Computed values

1. F_Pt in Pt(111) (site depth 4.6 Å): RPBE on rescaled rev-vdW-DF2 geometries (remark: the same calculation in rev-vdW-DF2 missed its lab check on pure metals) substitution energy of F for Pt (F referenced to gas-phase HF minus ½ H2, Pt to solid Pt) 3.25 eV
2. isolated neutral F–Nb atom pair, pair energy minus the sum of the isolated-atom energies, lowest state found: scalar-relativistic LDA (remark: not checked against measurements) E_int at R = 1.1 Å 23.19 eV, E_int at R = 1.2 Å 10.94 eV, E_int at R = 1.3 Å 3.197 eV, E_int at R = 1.4 Å -1.570 eV, E_int at R = 1.5 Å -4.343 eV, E_int at R = 1.6 Å -5.800 eV
3. Si(110), with one H on each top Si atom, etch step (*Si)(*SiH)2SiF + HF(g) + NH3(g) → (*Si)(*SiH)SiF2 + *SiH2 + NH3(g) (HF breaking the Si-Si chain bond, with NH3 as the proton's relay), 1.25 nm² cell: transition-state theory on RPBE//r²SCAN+rVV10 (remark: r2SCAN+rVV10 missed its lab check on barriers) decadic logarithm of the barrier-crossing rate constant in s⁻¹ from the adsorbed state at 25 °C -17.1, decadic logarithm of the barrier-crossing rate constant in s⁻¹ from the adsorbed state at 250 °C -4.7, decadic logarithm of the barrier-crossing rate constant in s⁻¹ from the adsorbed state at 600 °C 1.9
4. gas-phase dissociative electron attachment e⁻ + Zn(OH)(Me-amd) → Zn(Me-amd)⁻ (rearranged) + OH, Me-amd: N,N'-dimethylacetamidinato: PBE0-D3(BJ)//ωB97X-D3(BJ) (remark: not checked against measurements) thermodynamic threshold energy at 0 K 2.83 eV
5. *CH3C(CH)OH → *CH3C(C)OH + *H over Ir(211): rev-vdW-DF2 transition-state C–H bond length for the bond being broken 1.46 Å, magnitude of the imaginary vibrational wavenumber at the saddle point, slab kept rigid 751 cm^-1, net adsorbate charge at the transition state from Bader analysis -0.17 e, ZPE(TS) − ZPE(reactant state) -0.13 eV
6. 4H-SiC, Nb_C center, 4H, C(k) site, q = +2, 1 unpaired e⁻, off-center Nb: r²SCAN + T-matrix (remark: not checked against measurements; the defect's scattering is probably a little low; a weak resonance can come from the cell's size; leaves out scattering by the defect's spin or reorientation) resonant frequency of phonon–defect scattering 4.5 THz
7. methylated amorphous SiO2 with 2.8 × 10¹⁴ Si-CH3/cm² and 1.4 × 10¹⁴ OH/cm² (SiOCH model), TiI4 adsorbed, in-plane cell area 1.45 nm²: transition-state theory on optB88-vdW//r²SCAN+rVV10 (remark: not checked against measurements; one patch of a glass that a learned potential made; the slab may have a lower form) Arrhenius parameter Ea of molecular desorption at 250 °C 0.68 eV, lg(k_des/s⁻¹), molecular desorption, T = 150 °C 9.2, lg(k_des/s⁻¹), molecular desorption, T = 250 °C 10.8, lg(k_des/s⁻¹), molecular desorption, T = 350 °C 11.8, lg(k_des/s⁻¹), molecular desorption, T = 450 °C 12.5
8. molybdenum silicide (Mo5Si3) (I4/mcm, tetragonal), (100)-oriented surface, outer planes as cut: Mo2/Mo2/Si2/Mo2 at depths of 0.0/0.5/1.0/1.9 Å, axes: 9.7 × 9.7 × 4.9 Å: optB88-vdW//rev-vdW-DF2 (remark: not checked against measurements) γ_surf (at mid-range chemical potentials) 3.1 J m-2
9. amorphous InZnO_x (In/Zn = 1/5), O vacancy holding one H (charge 0; as H on metal; the missing O was bonded to 2 In and 1 Zn; nearest metals In at 2.3 Å, Zn at 2.5 Å, Zn at 2.6 Å, In at 2.7 Å and In at 2.8 Å): DFT (r2SCAN) (remark: not checked against measurements; a learned potential made the glass; the structure isn't a minimum in HSE06; this form is never the stable one in HSE06) square root of the second central moment of the full EPR spectrum due to In, Ga and H hyperfine interactions 243.2 mT, standard deviation of the full EPR spectrum due to In, Ga and H hyperfine splittings excluding the largest-contributing nucleus 9.9 mT, fractional spin participation ratio in a supercell of approximately 150 atoms 0.057
10. the gas-phase dissociative ionization e⁻ + SiMe2F → SiMe2 + F⁺ + 2 e⁻: ωB97M-V//ωB97X-D3(BJ) (remark: not checked against measurements) thermodynamic threshold energy at 0 K 22.81 eV
11. bare Ru(0001) surface against a hydroxylated ZrO2(-111) surface of the monoclinic phase, with 4.5 bridging OH per nm², initial uptake of bis(ethylcyclopentadienyl)ruthenium after the inhibitor 3-hexyne (100 Pa; a layer with a one-molecule gap in each cell wherever it stays), under 10 Pa of precursor: transition-state theory on rev-vdW-DF2//r²SCAN+rVV10 (no better than guessing on published processes) (remark: this method missed its lab check on sticking probabilities; first steps on ideal surfaces, not a film's selectivity; this approach missed its lab check on selectivity; uptake on Ru(0001) is rough; uptake on ZrO2 is rough) log10 of the uptake rate ratio of Ru(0001) to ZrO2 at 150 °C 9.7, log10 of the uptake rate ratio of Ru(0001) to ZrO2 at 250 °C 7.9, log10 of the uptake rate ratio of Ru(0001) to ZrO2 at 350 °C 6.7
12. breakup of the free negative ion TiOI⁻ into TiO⁻ and I fragments: ωB97M-V//ωB97X-D3(BJ) (remark: not checked against measurements) dissociation energy at 0 K 3.60 eV
13. H at the coincidence interface of Ir(111) with two sheets of graphene, 0.83 nm² per solute atom, 13:16 coincidence of surface unit cells, 13.9° in-plane rotation, strain in graphene of -0.5% and -0.5%: RPBE+D4 (remark: not checked against measurements; an idealized interface, with no sites tried inside the graphene) E_seg at the most stable segregation site, relative to an interstitial site in bulk Ir (negative if bound) -1.32 eV
14. otherwise H-covered Si(001)-2×1, reaction AsH2C(CH3)3(g) → AsHC(CH3)3* + H* (dissociative adsorption; AsHC(CH3)3 goes to the Si atom and H to the Ge atom) at the two atoms of one dimer (bare Si and bare Ge), 2.36 nm² cell: r²SCAN+rVV10 bond distance of the new As-Si bond in the product state 2.38 Å, bond distance of the new H-Ge bond in the product state 1.54 Å
15. non-crystalline Si3N4 with 4.3 surface NH2 and 4.3 surface NH per square nanometer, MoO2Cl2 adsorbed on a full inhibitor layer of methanesulfonic acid (bound by MeSO3H + NH2* → CH3SO3* + NH3; 3.4 per nm²), less one molecule per cell,, in-plane cell area 1.16 nm²: r²SCAN+rVV10 (remark: not checked against measurements; one patch of a glass that a learned potential made; the slab has a lower form) adsorption energy of the intact molecule, negative when bound -1.04 eV
16. formation of 2 H* from surface-bound H2 on the (110) facet of Mo with CH2CHCH2 already adsorbed at an areal density of 2.7 nm⁻², slab cell with a surface area of 1.12 nm²: harmonic transition-state theory on r²SCAN+rVV10//rev-vdW-DF2 (remark: the same calculation in rev-vdW-DF2 missed its lab check on clean surfaces' barriers) log10 of the forward rate coefficient in s⁻¹ at 200 °C 13.0, log10 of the forward rate coefficient in s⁻¹ at 300 °C 13.1, log10 of the forward rate coefficient in s⁻¹ at 400 °C 13.1, 300 °C reverse rate constant per site at unit coverages, log10(k/s⁻¹) 3.8, log₁₀ of the reaction probability per gas-surface collision at 300 °C, without blocking by the layer 0.0
17. cobalt silicide (CoSi) (P213, cubic), suspended (100)-oriented film, 1.75 nm in thickness,, 32 atomic layers thick, both Co/Si surface layers 1.32 Å above the subsurface Co/Si layer as cut: RPBE on rescaled r²SCAN geometries (remark: this method missed its lab check on elements' work functions) electron work function 4.56 eV
18. LiRhAl2 intermetallic (Fm-3m, cubic), r2SCAN-optimized geometry: DFT (r2SCAN) ρ₀λ product (constant mean free path approximation) 8.37 ×10⁻¹⁶ Ω m²
19. amorphous InGaZnO4 generated with a cooling rate of 3 K/ps, In atom (bonded to 5 O; 3.20 Å from the defect) at an O vacancy holding one H (charge -1; as H on metal; the missing O was bonded to 1 In and 2 Ga; nearest metals Ga at 1.6 Å, In at 1.6 Å, Ga at 2.2 Å, In at 3.1 Å and Ga at 3.6 Å): LAK on r²SCAN geometries (remark: such values missed their lab check, which had only other elements; a learned potential made the glass; metals trap two of the electrons, and in HSE06 such forms are almost never as stable as charge +1; the sign means little, as η is near 1) quadrupole coupling constant C_Q of ¹¹⁵In 139 MHz
20. amorphous oxide with a metal composition of In:Ga:Zn = 4:1:1, In atom (bonded to 6 O at 2.11 to 2.45 Å), sample 3, generated by quenching, no defect introduced: HSE06 on r²SCAN geometries (remark: such values missed their lab check, which had only other elements; a learned potential made the glass) quadrupole coupling constant C_Q of ¹¹⁵In 302 MHz
21. cod adsorbed on Si-terminated PtSi(011) (axes b < a < c), cod: 1,5-cyclooctadiene: RPBE//rev-vdW-DF2 (remark: the same calculation in rev-vdW-DF2 missed its lab check) adsorption energy, with more negative values meaning stronger binding -1.00 eV, formation energy (reference species: CH4(g), H2(g)) 8.29 eV
22. t-phase HfO2 (space group P42/nmc) with 6.25 cation% Al and 6.25 cation% V, stress-free, Hf28Al2V2O64 SQS supercell, one configuration: r²SCAN+rVV10 (remark: the tetragonal cell is distorted, and is tetragonal only on average) average Born effective charge of Al 3.21 e, average Born effective charge of Hf 5.25 e, average Born effective charge of V 4.69 e, average Born effective charge of O -2.54 e
23. freestanding Hf0.5Zr0.5O2 membrane with (001) faces and 6 cation layers, derived from the polar oIII polymorph (Pca2_1), polar c axis, alternating Hf/Zr planes, F⁻ and H⁺ added to the positive and negative faces respectively, 1 of each per 26 Å² surface cell: r²SCAN+rVV10 (remark: not checked against measurements; rough, as the bare film leaves this phase) HF uptake energy of the bare film, normalised to the number of charge pairs placed on its faces (negative if favourable) -1.738 eV
24. isolated Mo atom on free-standing monolayer h-BN with a tetravacancy (one N and its 3 neighbours removed) whose 6 rim sites are occupied by O, where the adatom comes to rest: r²SCAN+rVV10 (remark: this method missed its lab check) magnitude of z relative to the sheet midplane 1.80 Å
25. amorphous GaZnO_x (Ga/Zn = 5/1), Ga atom (bonded to 4 O; 3.54 Å from the defect) at an O vacancy (charge +2; the missing O was bonded to 3 Ga; nearest metals Ga at 2.3 Å, Ga at 2.3 Å, Ga at 2.6 Å, Ga at 2.8 Å and Ga at 3.5 Å): DFT (r2SCAN) (remark: such values missed their lab check; a learned potential made the glass) ⁷¹Ga quadrupole coupling C_Q (eQV_zz/h) -16.0 MHz, EFG asymmetry parameter η 0.43
26. reaction Ru(Cp)* → Ru(cyclo[CCHCHCHCH])* + H* on Ru(0001) precovered with 3.9 CN per nm², slab cell with a surface area of 1.02 nm²: RPBE//rev-vdW-DF2 activation energy from the adsorbed reactant 1.47 eV, reverse activation barrier from the separately adsorbed products 0.83 eV
27. a-Ga2O3, O atom (bonded to 4 Ga; 3.17 Å from the defect) at an O vacancy holding one H (charge -1; as H on metal; the missing O was bonded to 3 Ga; nearest metals Ga at 1.7 Å, Ga at 1.9 Å, Ga at 2.3 Å, Ga at 3.4 Å and Ga at 3.6 Å): DFT (r2SCAN) (remark: not checked against measurements; a learned potential made the glass; metals trap two of the electrons, and in HSE06 such forms are almost never as stable as charge +1; without the cell's charged background, about 0.2 eV higher per unit of positive charge; with the core hole its sign may differ) O 1s BE shift (initial state only) vs. mean O BE of the defect-free film 0.66 eV, O 1s binding energy shift without final-state effects, relative to the same atom in the absence of the defect 0.00 eV
28. antimonselite (Sb2Se3), P_Sb center, 4c Wyckoff site, 6 Se neighbors, mean distance 2.95 Å: r²SCAN+rVV10 with HSE06 band edges (remark: a charge may not be stable) charge-state transition level (2+/0) referenced to the VBM 0.22 eV, charge-state transition level (2+/0) under the CBM 1.19 eV, charge-state transition level (0/2−) referenced to the VBM 1.21 eV, charge-state transition level (0/2−) under the CBM 0.20 eV
29. the reaction CH3CH2OH* + Cl* → CH3CH2O* + HCl* on Cu(111): harmonic transition-state theory on rev-vdW-DF2 (remark: this method missed its lab check on barriers) 300 °C reverse rate constant per site at unit coverages, log10(k/s⁻¹) 11.2
30. dissociation of adsorbed NH3 into NH2* and H* on Al-terminated θ-CuAl2(001): harmonic transition-state theory on r²SCAN+rVV10//rev-vdW-DF2 (remark: the same calculation in rev-vdW-DF2 missed its lab check on barriers) log10 of the forward rate coefficient in s⁻¹ at 200 °C 4.7, log10 of the forward rate coefficient in s⁻¹ at 300 °C 6.1, log10 of the forward rate coefficient in s⁻¹ at 400 °C 7.0, 300 °C reverse rate constant per site at unit coverages, log10(k/s⁻¹) 0.7, log10 of the reactive sticking probability at 300 °C -1.2
31. gas-phase reaction Ru(EtCp)2 → Ru(cyclo[C(CH2)CHCHCHCH])(EtCp) + CH3: ωB97M(2)//PBE0-D3(BJ) (remark: not checked against measurements) molar reaction enthalpy at 298 K 344.7 kJ/mol
32. the reaction TiCl3* → TiCl2* + Cl* on Si-terminated TiSi(210) (axes b < c < a): harmonic transition-state theory on RPBE//rev-vdW-DF2 log10 of the forward rate coefficient in s⁻¹ at 200 °C 5.5, log10 of the forward rate coefficient in s⁻¹ at 300 °C 6.8, log10 of the forward rate coefficient in s⁻¹ at 400 °C 7.7, 300 °C reverse rate constant per site at unit coverages, log10(k/s⁻¹) 8.7